Computed values

When C14 TaCr2 is calculated with DFT-PBEsol, the average DOS within approximately ±0.4 eV of the Fermi level is 1.003 states/eV per atom. We ran r2SCAN+rVV10 on cubic Ni1 P1 V6 (Pm-3) and found that its average DOS within approximately ±0.4 eV of the Fermi level is 1.008 states/eV per atom, its spin polarisation of the electronic states near the Fermi level is 5.37 % and its maximum local spin moment is 0.450 μB. When tetragonal Al2 Mn1 Mo1 Pt4 (P4mm) is calculated with DFT-HSE06, the average DOS within approximately ±0.4 eV of the Fermi level is 0.300 states/eV per atom and the maximum local spin moment is 4.277 μB. When trigonal As4 Cu2 Sr3 Zn2 (P-3m1) (+2.4% biaxial strain in the (0001) plane, other dimensions held) is calculated with DFT-PBEsol, the average DOS within approximately ±0.4 eV of the Fermi level is 0.062 states/eV per atom, the ΔE vs. the undeformed cell is 12.62 meV atom⁻¹ and the mean biaxial stress (tension positive) is 3.751 GPa. When orthorhombic Cu6 Ge1 Mg1 (Cmmm) (P4/mmm order) is calculated with MS-B86bl, the average DOS within approximately ±0.4 eV of the Fermi level is 0.292 states/eV per atom. When Cu2Co2Al7 (C2/m) is calculated with BEEF-vdW, the average DOS within approximately ±0.4 eV of the Fermi level is 0.363 states/eV per atom. We ran DFT-PBEsol on trigonal Ir2 La9 Sn3 (P-3m1) and found that its average DOS within approximately ±0.4 eV of the Fermi level is 0.931 states/eV per atom. We ran DFT-PBEsol on monoclinic In1 O4 Ru1 (P2_1/c) (+1.5% biaxial strain in the (001) plane) and found that its average DOS within approximately ±0.4 eV of the Fermi level is 0.607 states/eV per atom, its spin polarisation of the electronic states near the Fermi level is -6.26 % and its maximum local spin moment is 0.647 μB. When monoclinic C6H10Te6 (C2) (at 6 GPa) is calculated with r2SCAN+D4, the average DOS within approximately ±0.4 eV of the Fermi level is 0.150 states/eV per atom. When orthorhombic Cr1 Rh5 V2 (Amm2) (Amm2 order with 100% unlike pairs) is calculated with DFT-PBEsol (remark: not the ground state), the average DOS within approximately ±0.4 eV of the Fermi level is 0.946 states/eV per atom, the spin polarisation of the electronic states near the Fermi level is -4.17 % and the maximum local spin moment is 1.696 μB. We ran MVS on Ti5MoFe6 (Immm) (remark: doubtful) and found that its average DOS within approximately ±0.4 eV of the Fermi level is 0.771 states/eV per atom, its spin polarisation of the electronic states near the Fermi level is 10.89 % and its maximum local spin moment is 1.932 μB. We ran DFT-HSE06 on FeCoMn (Pnma) and found that its average DOS within approximately ±0.4 eV of the Fermi level is 0.625 states/eV per atom.